DFT results

[transition-state theory on r2SCAN+rVV10] single adatom of Cu on Al(111) with one quarter of its top-layer sites taken by Ru (remark: not checked against measurements; the adatom is metastable, as it's lower once it enters or rearranges the surface; the adatom is partly embedded, or the surface buckles under it; the added element's arrangement is assumed): rate per path of hopping in the easiest direction (25 °C) = 0.0022 s⁻¹, rate per path of hopping in the easiest direction (100 °C) = 2.7 s⁻¹, rate per path of hopping in the easiest direction (250 °C) = 8700 s⁻¹, rate per path of hopping in the easiest direction (400 °C) = 770000 s⁻¹
[r2SCAN + T-matrix and Boltzmann transport] m-ZrO2, nickel in an interstitial position (Ni_i), 1×10²⁰ cm⁻³ of defects in the +2 charge state, neglecting phonon-carrier scattering (remark: this method missed its lab check on dopants that give free carriers; the defect's scattering is probably a little low; the host's anharmonic force constants fit less well than usual): mean phonon-defect scattering rate from the force-constant change alone (1.5 THz) = 3.1 ns⁻¹, mean phonon-defect scattering rate from the force-constant change alone (2 THz) = 6.8 ns⁻¹, mean phonon-defect scattering rate from the force-constant change alone (3 THz) = 26 ns⁻¹, mean phonon-defect scattering rate from the force-constant change alone (4 THz) = 79 ns⁻¹, mean phonon-defect scattering rate from the force-constant change alone (6 THz) = 120 ns⁻¹, mean phonon-defect scattering rate from the force-constant change alone (8 THz) = 150 ns⁻¹
[HSE06-D3(BJ)//r2SCAN+rVV10] silicon (100) surface in the 2×1 reconstruction with one fluorine atom at each end of every dimer, etch step F2(g) → F (on a further Si) + F (on the site's own Si), with the surface's Si-Si (the named bond) parted (the first reaction of F2 near the Si-Si back bond of (*O)(*Si)(*SiF)SiF; O inserted in one of its back bonds), periodic slab with a lateral area of 1.18 nm² (remark: its k-points omit Γ, so the gap may be too wide): computed gap of the thin slab with its surface states (before the step) = 2.10 eV, highest occupied level of the slab (before the step, relative to vacuum) = -7.22 eV, lowest unoccupied level of the slab (before the step, relative to vacuum) = -5.11 eV, computed gap of the thin slab with its surface states (with the products adsorbed) = 0.99 eV
[DFT-HSE06] H atom in an interstitial position near the boundary between nitrided SiO2 and 4H-SiC polar faces, depth 0.2 Å in a-SiO2 from interface 2, C-face 4H-SiC(000-1)/nitrided SiO2, binds to 1 N in charge state +1 and to 1 C in charge state -1 (remark: one site in one model): net spin moment (charge state +1) = 0.00 μB, length of the H atom's shortest bond, to N (charge state +1) = 1.029 Å, intrinsic atomic orbital (IAO) charge of the H atom (charge state +1) = 0.34 e
[DFT-HSE06] C substituting for O near the a-Al2O3/a-InGa3Zn2O8 interface, a-InGa3Zn2O8 side of interface 1, d = 1.0 Å (remark: one site in one model; one charge is only metastable; the glass itself may hold the carrier; includes a wider rearrangement of the stack; an unsure charge correction; this method missed its lab check): transition level above valence band of amorphous InGa3Zn2O8 (+6/0) = 3.02 eV
[HSE06 on r2SCAN geometries] amorphous Ga-Zn oxide (Ga:Zn = 1:1), O atom (bonded to 2 Ga and 2 Zn; 3.21 Å from the defect) at an O vacancy (charge 0; the missing O was bonded to 1 Ga and 3 Zn; nearest metals Zn at 1.6 Å, Zn at 1.6 Å, Zn at 1.9 Å, Ga at 2.2 Å and Ga at 3.2 Å) (remark: such values missed their lab check; a learned potential made the glass): quadrupole coupling C_Q of ¹⁷O = 1.50 MHz
[r2SCAN+rVV10] Ge4SeS3 in P-1, triclinic, chlorine in an interstitial position (Cl_i), atomically ordered alloy: distance from the Cl atom to its nearest neighbour, Ge (charge +1) = 2.13 Å, distance from the Cl atom to its nearest neighbour, Ge (charge -1) = 2.23 Å
[DFT-r2SCAN] Ti2AlN in P6_3/mmc, hexagonal, iridium replacing nitrogen (IrN) (remark: not checked against measurements): solution energy (against bulk Ir and N2) = 7.73 eV
[PBEsol on rescaled r2SCAN geometries] NiSi in Pnma, orthorhombic, defect pair formed by two off-centre N-on-Ni substitutionals, MnP-type, supercell with 96 lattice sites (remark: not checked against measurements; may include binding to the vacancy beside N; the two sharing one site, which wasn't tried, may be lower; the interaction reaches far, so further shells and periodic images may matter): binding energy (of the most stable configuration found, positive if they attract) = 1.554 eV
[r2SCAN ΔSCF on r2SCAN+rVV10 geometries] pristine (001) facet of m-HfO2, surface Hf atom (bonded to 6 O; 0.9 Å below the adsorbate-free surface's top heavy atom) beside reacted SiMe3(NHSiMe3) (split into C3H10NSi (on Hf) and C3H9Si (on O)), θ = 0.95 nm⁻² (remark: its lab check passed, but had no case like this; the surface is metastable, as it has a lower form; its calibration, in a metal, may not carry over; other products may be lower; less sure for a transition metal in a compound): core-level Hf 4f7/2 binding energy (from the vacuum level of the adsorbate-free surface, calibrated to one measured line) = 21.96 eV
[DFT-PBEsol] α-cristobalite SiO2(101) with 4.9 single silanols per nm², band of the umbrella of CH3 bonded to Si (2 modes per cell) at the reacting site after the step O-H* + SiMe3(NC4H8) → O-SiMe2(NC4H8)* + CH4, 1.6 nm² cell (remark: not checked against measurements; the product may have lower forms): infrared intensity (per cell, field normal to the surface) = 7.7 km/mol
[r2SCAN ΔSCF on r2SCAN+rVV10 geometries] bare Ir(111), C atom (bonded to O and 2 C; one of 3 alike) of intact adsorbed Ir(acac)3, coverage 0.63 per nm² (remark: not checked against measurements; a charge-transfer final state, so the main line may lie higher): core-level C 1s binding-energy shift (relative to C bonded to O and 2 C in gaseous Ir(acac)3, after adding the adsorbate-free surface's work function) = 0.16 eV, final-state (screening) part of the C 1s shift (relative to C bonded to O and 2 C in gaseous Ir(acac)3, after adding the adsorbate-free surface's work function) = -1.91 eV
[r2SCAN+rVV10] Si2H6 on a fluorinated β-Ga2O3(010) slab with 2.9 terminal and 8.7 bridging F per square nanometre, molecularly adsorbed at 0.73 per nm² (remark: the surface is metastable, as it has a lower form; at best metastable, as a reacted form is lower in r2SCAN+rVV10; some Bader basins are ill defined): net Bader charge on the adsorbate = 0.19 e
[DFT-HSE06] P on Si's site near the interface of SiO2 on Si0.75Ge0.25(001) strained to Si, z = 1.1 Å into a-SiO2 (z = 0 at interface 1), bonding neighbors: 4 O (remark: one site in one model; one charge is only metastable; this method missed its lab check): transition level above valence band of amorphous SiO2 (+1/-1) = 4.73 eV, transition level below conduction band of amorphous SiO2 (+1/-1) = 2.74 eV
[DFT-r2SCAN] WSi2 in I4/mmm, tetragonal, migration of the iridium interstitial: magnetic moment of Ir (at the transition state) = 0 μB, relaxation volume (at the transition state) = 30.0 Å³, shortest Ir-Si distance (at the transition state) = 2.27 Å, shortest Ir-W distance (at the transition state) = 2.61 Å
[DFT-HSE06] 3C-SiC in F-43m, Ga on Si's site, net spin 1 μB at charge 0 and 0 μB at charge -1 (remark: such energies were too low in their lab check): vertical emission energy if radiative (electron capture at charge 0) = 1.59 eV, vertical photoionization energy (hole release from charge 0) = 0.64 eV